{"compound": "amorphous SiO2 surface at a coverage of 4.1 OH per nm²", "system": "surface O atom (bonded to Si, and to Si of the adsorbate; 0.5 Å below the adsorbate-free surface's top heavy atom) beside the adsorbed product of the step O-H* + Si(nPr)(OMe)3 → O-Si(nPr)(OMe)2* + MeOH, at a coverage of 0.69/nm²", "method": "r²SCAN ΔSCF on r²SCAN+rVV10 geometries", "remark": "its lab check passed, but had no case like this; one small patch, and a learned potential made the glass; the surface is metastable, as it has a lower form; the product may have lower forms", "oxygen 1s ionisation energy referred to the adsorbate-free surface's vacuum level after calibration against a single measured line [eV]": 538.29, "O 1s core-level shift with respect to the substrate line [eV]": 0.09, "O 1s core-level shift excluding final-state screening, relative to the same line of the substrate [eV]": 0.05, "screening component of the substrate-referenced oxygen 1s binding-energy shift [eV]": 0.04}